Simulation summary

[PBEsol+SOC] strontium lanthanum iron oxide Sr2LaFeO6 (Fm-3m) (remark: not the ground state): net magnetic moment = 0.30 μB/atom
[GGA-PBEsol] KCrS2 (P-3m1), (11-20) surface, 7.2 Å film: largest spin moment on one atom = 2.775 μB